First-principles data

Rb3Y3NpSe8 (R-3m)
functional: r²SCAN+rVV10
ΔHf: -1.95 eV per atom

NiCoZrHf (F4̄3m, cubic)
functional: DFT-r2SCAN
ΔHf: -0.33 eV per atom